DFT results

| Crystal | System | Theory | Remark | Result |
|---|---|---|---|---|
| the reaction CH3N* → CH3* + N* on Si-terminated NiSi2(111) | - | rev-vdW-DF2 | this method missed its lab check | transition-state energy relative to the adsorbed reactant 2.06 eV |
| surface reaction CH$_2$CHCH$_2$O_ads → CH$_2$CHCH$_2$_ads + O_ads on single-crystal Co(0001) | - | RPBE//rev-vdW-DF2 | - | transition-state energy relative to the adsorbed reactant 0.49 eV |
| the reaction BCl* → B* + Cl* on Mo(111) | - | optB88-vdW//rev-vdW-DF2 | the same calculation in rev-vdW-DF2 missed its lab check; the saddle has no imaginary mode on a rigid slab; the saddle is mainly another motion than the bond's breaking | transition-state energy relative to the adsorbed reactant 0.02 eV |
| N(CH$_3$)$_2$* + SiCl* formation from SiClN(CH$_3$)$_2$* on the (210) plane of TiSi with a terminating Si layer (unit cell edges b < c < a) | - | rev-vdW-DF2 | this method missed its lab check; the saddle has no imaginary mode on a rigid slab | transition-state energy relative to the adsorbed reactant 1.05 eV |
| Ir(CH$_2$CHCH$_2$)$_3$* → Ir(CH$_2$CHCH$_2$)$_2$* + CH$_2$CHCH$_2$* on Ir(211) | - | rev-vdW-DF2 | this method missed its lab check | transition-state energy relative to the adsorbed reactant 0.21 eV; E$_{TS}$ relative to the gas-phase reactant -5.31 eV |
| surface reaction CH$_3$C(C)CH_ads → CH$_3$C(C)C_ads + H_ads on single-crystal Ru(10-15) | - | r²SCAN+rVV10//rev-vdW-DF2 | the same calculation in rev-vdW-DF2 missed its lab check | transition-state energy relative to the adsorbed reactant 1.34 eV |
| loss of one Cl atom from adsorbed AlClI$_2$ to the Al/Ni-terminated NiAl(110) surface, leaving AlI$_2$* and Cl* | - | optB88-vdW//rev-vdW-DF2 | the same calculation in rev-vdW-DF2 missed its lab check; a pose with a barely broken bond is lower | transition-state energy relative to the adsorbed reactant 0.40 eV |
| the reaction Rh(CF3C(O)CC(CF3)O)* → Rh* + CF3C(O)CC(CF3)O* on Rh(111) | - | optB88-vdW//rev-vdW-DF2 | the same calculation in rev-vdW-DF2 missed its lab check | transition-state energy relative to the adsorbed reactant 0.43 eV |
| loss of one O atom from adsorbed HCHO to the Ni/Si-terminated NiSi(111) surface, leaving CH$_2$* and O* | - | RPBE//rev-vdW-DF2 | - | transition-state energy relative to the adsorbed reactant 0.86 eV; E$_{TS}$ relative to the gas-phase reactant -0.75 eV |
| dissociation step *Al(C2H5)Cl2 → *AlCl2 + *C2H5 on the (110) facet of IrAl terminated by both Al and Ir | - | optB88-vdW//rev-vdW-DF2 | the same calculation in rev-vdW-DF2 missed its lab check; an earlier saddle may be higher | transition-state energy relative to the adsorbed reactant 0.22 eV; E$_{TS}$ relative to the gas-phase reactant -1.84 eV |
| the reaction AlBrCl2* → AlCl2* + Br* on Al-terminated Al3Ti(110) | - | rev-vdW-DF2 | this method missed its lab check | transition-state energy relative to the adsorbed reactant 0.15 eV; E$_{TS}$ relative to the gas-phase reactant -1.96 eV |
| MoO$_2$Cl$_2$* dissociation to MoO$_2$Cl* and Cl* on Mo/Si-terminated t-MoSi$_2$(110) | - | r²SCAN+rVV10//rev-vdW-DF2 | the same calculation in rev-vdW-DF2 missed its lab check; it probably has a faster way to split | transition-state energy relative to the adsorbed reactant 0.37 eV; E$_{TS}$ relative to the gas-phase reactant -3.56 eV |
| splitting of chemisorbed CH$_2$CHCC into adsorbed CHCHCC and a hydrogen adatom on Al-terminated Al$_3$Ta(110) | - | r²SCAN+rVV10//rev-vdW-DF2 | the same calculation in rev-vdW-DF2 missed its lab check | transition-state energy relative to the adsorbed reactant 1.22 eV |
| the reaction Al(CH2CHCH2)(CH3)* → Al(CH3)* + CH2CHCH2* on Al/Rh-terminated RhAl(110) | - | optB88-vdW//rev-vdW-DF2 | the same calculation in rev-vdW-DF2 missed its lab check | transition-state energy relative to the adsorbed reactant 0.11 eV |
| CHCC* decomposition to CH* + C2* on an Si-terminated IrSi(011) slab with axes labelled so that b < a < c | - | RPBE//rev-vdW-DF2 | - | transition-state energy relative to the adsorbed reactant 1.51 eV |
| reaction Ni(iPr-amd)* → Ni(CH3CH(CH3)NC(CH3)NC(CH3)CH3)* + H* on Ni-terminated δ-Ni2Si(100) (axes b < a < c) | iPr-amd: N,N'-diisopropylacetamidinate | optB88-vdW//rev-vdW-DF2 | the same calculation in rev-vdW-DF2 missed its lab check | transition-state energy relative to the adsorbed reactant 0.74 eV |